| Crystal | Symmetry | Case | Theory | Remark | Result |
|---|---|---|---|---|---|
| Ru2ZrSi | Fm-3m, no. 225 | conduction electrons | r2SCAN+SOC | The undoped crystal's own electrons and holes change the coefficient by 10 μV/K or more up to 10¹⁹ per cm³ at 600 K and up to 10²⁰ at 900 K, and the second set's often at heavier doping and lower temperature too. Those values, of which some even have their sign reversed, hang on the gap, and on giving electrons and holes the same relaxation time. HSE06 gives these bands a gap of 0.89 eV | S (300 K, doping 1e+18 cm⁻³) -657 μV K⁻¹; S (300 K, doping 1e+19 cm⁻³) -462 μV K⁻¹; S (300 K, doping 1e+20 cm⁻³) -269 μV K⁻¹; S (300 K, doping 1e+21 cm⁻³) -103 μV K⁻¹ |
| manganese selenate | Pnma, no. 62 | - | r2SCAN+U | - | vibrational Helmholtz free energy at 50 K 70 meV atom⁻¹; vibrational Helmholtz free energy at 100 K 68 meV atom⁻¹; vibrational Helmholtz free energy at 200 K 57 meV atom⁻¹; vibrational Helmholtz free energy at 298 K 39 meV atom⁻¹; vibrational Helmholtz free energy at 600 K -53 meV atom⁻¹; vibrational Helmholtz free energy at 1000 K -228 meV atom⁻¹ |
| CoB2O4 | C2/c | at 600 K | r2SCAN+U | - | median phonon group velocity (heat-carrying modes, minimum-κ direction) 3.3 km s⁻¹; τ_median of heat carriers along the axis of smallest κ 3.9 ps |
| Mg2Al2S5 | P-3m1, no. 164 | - | r2SCAN+rVV10 | - | upper limit of the phonon spectrum 596 1/cm; highest Γ-point LO phonon wavenumber 596 1/cm; mean vibrational frequency 265 1/cm; equivalent Debye temperature for the first phonon frequency moment 508 K; largest phonon band gap 55 1/cm; ZPE 49.3 meV atom⁻¹ |
| MnBO3 | C2/c, no. 15 | - | r2SCAN+U | - | one-dimensional rms displacement of Mn atoms at 298 K 0.062 Å; one-dimensional rms displacement of B atoms at 298 K 0.069 Å; one-dimensional rms displacement of O atoms at 298 K 0.074 Å |
| BaPtS2 | Cmcm, no. 63 | conduction electrons | HSE06+SOC | - | S (300 K, doping 1e+18 cm⁻³) -431 μV K⁻¹; S (300 K, doping 1e+19 cm⁻³) -240 μV K⁻¹; S (300 K, doping 1e+20 cm⁻³) -112 μV K⁻¹; S (300 K, doping 1e+21 cm⁻³) -70 μV K⁻¹ |
| Zn2SnSiAs4 | I-42m, no. 121 | p-type carriers | HSE06+SOC | - | S (900 K, doping 1e+18 cm⁻³) 277 μV K⁻¹; S (900 K, doping 1e+19 cm⁻³) 424 μV K⁻¹; S (900 K, doping 1e+20 cm⁻³) 248 μV K⁻¹; S (900 K, doping 1e+21 cm⁻³) 113 μV K⁻¹ |
| AgBS2O8 | P4/ncc, no. 130 | - | r2SCAN | - | ωLO,max 1402 1/cm |